DFT results

- hexagonal BN, vacancy-beryllium pair (V_{N}–Be_{B}): DFT-HSE06 E(+2/0) - E_VBM 0.08 eV, E_CBM - E(+2/0) 5.47 eV, E(0/-1) - E_VBM 4.43 eV, E_CBM - E(0/-1) 1.12 eV, E(-1/-2) - E_VBM 5.52 eV, E_CBM - E(-1/-2) 0.03 eV
- La2WO6 (Pmn21), W vacancy, site 2a at 0 0.25 0.52: r2SCAN with HSE06 band edges number of singly occupied orbitals in the +2 charge state 0.00, number of singly occupied orbitals in the +1 charge state 1, number of singly occupied orbitals in the 0 charge state 2, number of singly occupied orbitals in the -1 charge state 1, number of singly occupied orbitals in the -2 charge state 0.00, number of singly occupied orbitals in the -4 charge state 0.00
- HfGeTe (P4/nmm), neutral tellurium vacancy (V_{Te}), Te-rich regime: DFT-r2SCAN formation energy before geometry optimization 3.54 eV
- PdBaTeO6 (P312), substitutional lanthanum impurity at the barium site (La_{Ba}): r2SCAN with HSE06 band edges (remark: further charges may be stable) zero-phonon line for hole capture in charge state 0 2.27 eV, lattice relaxation energy for hole capture by the 0 charge state 0.88 eV, average phonon energy for hole capture in charge state 0 44 meV, lower bound on the Huang–Rhys factor S for hole capture in charge state 0 19.9, crossing-point barrier for nonradiative multiphonon hole capture by the center in charge state 0 0.55 eV, peak emission energy Eem for hole capture at charge 0 (if radiative) 1.39 eV
- CrFe6Ge (P4/mmm), (101) surface, ending in CrGe over 2 Fe: DFT-r2SCAN workfunction 4.18 eV
- C22H18CuLu2N2O18 (P-1), (01-1) surface, ending in H (out of CH) over 3 H (out of CH4), C, CH (out of CH4), C (out of CH) and H, from the bulk band edges: DFT-HSE06 ionization potential 6.43 eV
- Ca2Pd3In (R-3m), (0001) surface, ending in half a plane of In over Ca: DFT-r2SCAN surface formation energy 1.10 J m⁻²
- calcite-type InBO3, substitutional germanium impurity at the boron site (Ge_{B}): r2SCAN with HSE06 band edges number of singly occupied orbitals in the +1 charge state 0.00, number of singly occupied orbitals in the 0 charge state 1, number of singly occupied orbitals in the -1 charge state 0.00